Calculated properties

SrCaRu2Si4 (Pm) | r²SCAN | plasma frequency 3.69 eV | rms Fermi velocity 5.09 ×10⁵ m/s | resistivity times mean free path 19.2 ×10⁻¹⁶ Ω m² | lowest plasma frequency 2.73 eV | highest plasma frequency 4.31 eV | resistivity times mean free path along best axis 14.9 ×10⁻¹⁶ Ω m²
tetragonal NaPuW2O8 (I-4) | r²SCAN | elastic constant (C11) 136 GPa | elastic constant (C12) 62.1 GPa | elastic constant (C13) 42.4 GPa | elastic constant (C33) 121 GPa | elastic constant (C44) 22.7 GPa | elastic constant (C66) 34.3 GPa